Computed values

PBEsol+SOC predicts that tetragonal NpCu4O5 (I4/m, #87) has a total magnetic moment per atom of 0.07 μ_B/atom.
PBE0 predicts that LaNi2S4 (I41/a) (spins ferromagnetic) has a total magnetic moment per atom of 0.14 μ_B/atom.
PBEsol predicts that monoclinic CrLaO4 (C2/c, #15) (constrained to the LaMoO4 lattice) has a total magnetic moment per atom of 0.17 μ_B/atom.
PBEsol gives rhombohedral Ni3Pt4 (R3, #146) (FM spin arrangement) a total magnetic moment per atom of 0.46 μ_B/atom.
HSE06 gives orthorhombic Cr2TaBC (Pmc2_1, #26) (constrained to the TaMo2BC lattice) a total magnetic moment per atom of 0.54 μ_B/atom.
optB88-vdW gives Co2Ni2Cu3 (Imm2) (at 16 GPa) a total magnetic moment per atom of 0.55 μ_B/atom.
rev-vdW-DF2 gives HfTiBr6 (P-31m) (+1.5% biaxial strain in the (11-20) plane) (remark: doubtful: the k-mesh, or the interpolation on it, may be too coarse) a total magnetic moment per atom of 0.07 μ_B/atom.
r2SCAN-L gives Fe2CoPd9 (P4/mmm) a total magnetic moment per atom of 0.97 μ_B/atom.
PBEsol+U gives USb2 (P4/nmm) a total magnetic moment per atom of 0.00 μ_B/atom.
TM gives tetragonal MnRb3O4 (I-42m, #121) a total magnetic moment per atom of 0.25 μ_B/atom.
MN15-L predicts that ZrCoNi6 (P4/mmm) has a total magnetic moment per atom of 0.53 μ_B/atom.
r2SCAN+rVV10 predicts that orthorhombic RuTiZrPb3O9 (Amm2, #38) has a total magnetic moment per atom of 0.13 μ_B/atom.
r2SCAN+D3(BJ) gives triclinic C20H16Br4FeS8Se8 (P-1, #2) ((010)-plane biaxial strain: -1.6%) a total magnetic moment per atom of 0.08 μ_B/atom.
r²SCAN predicts that orthorhombic Rh5Ir5Mn2 (Pmmm, #47) (+4.5% shear deformation between [010] and [100]) has a total magnetic moment per atom of 0.37 μ_B/atom.
r²SCAN predicts that orthorhombic Co2MgAsP (Fmm2, #42) (Fmm2 ordered phase) has a total magnetic moment per atom of 0.24 μ_B/atom.
PBEsol predicts that Ni8Cd (I4/mmm) has a total magnetic moment per atom of 0.43 μ_B/atom.